First-principles data

Ta8N5 (P4/mmm)
functional: PET-MAD-S 1.6 (machine-learned potential)
GH: 110.0 GPa
Hill-averaged Young's modulus: 288.6 GPa
elastic stiffness c11: 512.0 GPa
elastic stiffness c12: 119.9 GPa
elastic stiffness c13: 149.1 GPa
elastic stiffness c33: 435.1 GPa

TiNb3C4 (Pm-3m)
functional: MACE-MPA-0 (machine-learned potential)
GH: 189.5 GPa
Hill-averaged Young's modulus: 472.8 GPa
enthalpy of mixing ΔH_mix from the Fm-3m end members TiC and NbC: -16.31 meV/atom
Voigt-Reuss-Hill Poisson ratio ν_VRH: 0.248
longitudinal sound velocity vl (polycrystalline): 8.983 km/s
polycrystalline shear wave velocity: 5.202 km/s

TaMoN2 (P-3m1)
functional: PET-MAD-S 1.6 (machine-learned potential)
GH: 183.7 GPa
Hill-averaged Young's modulus: 454.7 GPa
elastic stiffness c11: 458.6 GPa
elastic stiffness c12: 171.2 GPa
elastic stiffness c13: 197.6 GPa
elastic stiffness c33: 568.6 GPa

PbSnCdCl6 (P312)
functional: LDA
GH: 10.02 GPa
Hill-averaged Young's modulus: 28.18 GPa
highest Gamma-point phonon wavenumber of the calculated cell: 276.4 cm^-1
enthalpy of mixing ΔH_mix from the P-31m end members CdSn2Cl6 and CdPb2Cl6: -0.071 meV/atom
Voigt-Reuss-Hill Poisson ratio ν_VRH: 0.407
longitudinal sound velocity vl (polycrystalline): 3.733 km/s

ZnMg3O4 (P-43m)
functional: LDA
GH: 45.41 GPa
Hill-averaged Young's modulus: 122.8 GPa
enthalpy of mixing ΔH_mix from the F-43m end members ZnO and MgO: -10.21 meV/atom

Si5Ge4Sn (Imm2)
functional: GFN1-xTB (tight binding)
GH: 35.00 GPa
Hill-averaged Young's modulus: 91.09 GPa
Voigt-Reuss-Hill Poisson ratio ν_VRH: 0.301
empirical-model Hv: 5.285 GPa

VNiSi (F-43m)
functional: PET-OMat-S (machine-learned potential)
GH: 72.45 GPa
Hill-averaged Young's modulus: 188.5 GPa
elastic stiffness c11: 237.8 GPa
elastic stiffness c12: 118.1 GPa
elastic stiffness c44: 82.33 GPa

WRe2O9 (P-3m1)
functional: MACE-MPA-0 (machine-learned potential)
GH: 114.5 GPa
Hill-averaged Young's modulus: 291.6 GPa
highest Gamma-point phonon wavenumber of the calculated cell: 979.6 cm^-1
enthalpy of mixing ΔH_mix from the Pm-3m end members ReO3 and WO3: 8.325 meV/atom
Voigt-Reuss-Hill Poisson ratio ν_VRH: 0.274
longitudinal sound velocity vl (polycrystalline): 7.250 km/s

CdBiS2I (C2/m)
functional: MACE-MPA-0 (machine-learned potential)
GH: 13.89 GPa
Hill-averaged Young's modulus: 35.40 GPa
highest Gamma-point phonon wavenumber of the calculated cell: 303.9 cm^-1
Voigt-Reuss-Hill Poisson ratio ν_VRH: 0.275
longitudinal sound velocity vl (polycrystalline): 2.731 km/s
polycrystalline shear wave velocity: 1.522 km/s

InSc2GaO6 (R3)
functional: PBEsol
GH: 73.67 GPa
Hill-averaged Young's modulus: 195.2 GPa
elastic stiffness c11: 309.2 GPa
elastic stiffness c12: 162.1 GPa
elastic stiffness c13: 123.2 GPa
elastic stiffness c33: 252.3 GPa

NiCoGeSi (P2_1)
functional: PET-OMat-S (machine-learned potential)
GH: 65.08 GPa
Hill-averaged Young's modulus: 173.1 GPa

Zn5CdSe5Te (Cm)
functional: PBEsol
GH: 24.21 GPa
Hill-averaged Young's modulus: 63.92 GPa
Voigt-Reuss-Hill Poisson ratio ν_VRH: 0.320

Nb3Ta3C4N2 (Pm)
functional: MACE-MPA-0 (machine-learned potential)
GH: 76.89 GPa
Hill-averaged Young's modulus: 210.6 GPa
highest Gamma-point phonon wavenumber of the calculated cell: 718.6 cm^-1
Voigt-Reuss-Hill Poisson ratio ν_VRH: 0.369
longitudinal sound velocity vl (polycrystalline): 5.990 km/s
polycrystalline shear wave velocity: 2.728 km/s

ZnHgSeS (R3m)
functional: r2SCAN+D3(BJ)
GH: 20.04 GPa
Hill-averaged Young's modulus: 54.25 GPa
elastic stiffness c11: 86.81 GPa
elastic stiffness c12: 43.91 GPa
elastic stiffness c13: 45.22 GPa
elastic stiffness c33: 119.5 GPa

Hf3ZrN4 (Pm-3m)
functional: PET-OMat-S (machine-learned potential)
GH: 133.8 GPa
Hill-averaged Young's modulus: 340.9 GPa
elastic stiffness c11: 513.3 GPa
elastic stiffness c12: 120.9 GPa
elastic stiffness c44: 103.1 GPa
Voigt-Reuss-Hill Poisson ratio ν_VRH: 0.274

ZnMg4O5 (C2/m)
functional: MACE-MPA-0 (machine-learned potential)
GH: 99.84 GPa
Hill-averaged Young's modulus: 245.7 GPa
Voigt-Reuss-Hill Poisson ratio ν_VRH: 0.231
longitudinal sound velocity vl (polycrystalline): 8.302 km/s
polycrystalline shear wave velocity: 4.913 km/s
elastic-constant Debye temperature TD: 758.7 K

ZnAlGaSe4 (I-4)
functional: MACE-MPA-0 (machine-learned potential)
GH: 24.08 GPa
Hill-averaged Young's modulus: 60.57 GPa
elastic stiffness c11: 61.19 GPa
elastic stiffness c12: 28.69 GPa
elastic stiffness c13: 33.01 GPa
elastic stiffness c33: 63.14 GPa

Rh3Ag (Pm-3m)
functional: PET-OMat-S (machine-learned potential)
GH: 76.89 GPa
Hill-averaged Young's modulus: 203.5 GPa
highest Gamma-point phonon wavenumber of the calculated cell: 214.9 cm^-1
mixing enthalpy (reference states: Rh and Ag, both in space group Fm-3m): 277.0 meV/atom
Voigt-Reuss-Hill Poisson ratio ν_VRH: 0.324
longitudinal sound velocity vl (polycrystalline): 5.035 km/s

Be2Br3Cl (Cm)
functional: PET-OMAD-S+D3(BJ) (machine-learned potential)
GH: 7.73 GPa
Hill-averaged Young's modulus: 19.32 GPa
highest Gamma-point phonon wavenumber of the calculated cell: 635.3 cm^-1
enthalpy of mixing ΔH_mix from the Ibam end members BeCl2 and BeBr2: 2.077 meV/atom
Voigt-Reuss-Hill Poisson ratio ν_VRH: 0.249

In3AlGa2Zn3O12 (Cm)
functional: MACE-MPA-0 (machine-learned potential)
GH: 57.24 GPa
Hill-averaged Young's modulus: 152.7 GPa
highest Gamma-point phonon wavenumber of the calculated cell: 611.5 cm^-1
enthalpy of mixing ΔH_mix from the R3m end members InGaZnO4 and InAlZnO4: -2.379 meV/atom

Cd8Se4TeS3 (R3m)
functional: PET-OMAD-S (machine-learned potential)
GH: 14.27 GPa
Hill-averaged Young's modulus: 39.27 GPa
elastic stiffness c11: 76.90 GPa
elastic stiffness c12: 42.74 GPa
elastic stiffness c13: 38.64 GPa
elastic stiffness c33: 80.00 GPa

L12 PdNi3
functional: MACE-MPA-0 (machine-learned potential)
GH: 88.56 GPa
Hill-averaged Young's modulus: 230.5 GPa
elastic stiffness c11: 266.4 GPa
elastic stiffness c12: 157.0 GPa
elastic stiffness c44: 122.3 GPa
Voigt-Reuss-Hill Poisson ratio ν_VRH: 0.301

InAl4P2As3 (R3m)
functional: PET-MAD-S 1.6 (machine-learned potential)
GH: 38.50 GPa
Hill-averaged Young's modulus: 97.37 GPa
elastic stiffness c11: 126.7 GPa
elastic stiffness c12: 43.46 GPa
elastic stiffness c13: 34.71 GPa
elastic stiffness c33: 141.4 GPa

In5P3Sb2 (I-4m2)
functional: PET-OMAD-S (machine-learned potential)
GH: 22.71 GPa
Hill-averaged Young's modulus: 59.71 GPa
elastic stiffness c11: 89.73 GPa
elastic stiffness c12: 27.22 GPa
elastic stiffness c13: 44.17 GPa
elastic stiffness c33: 71.91 GPa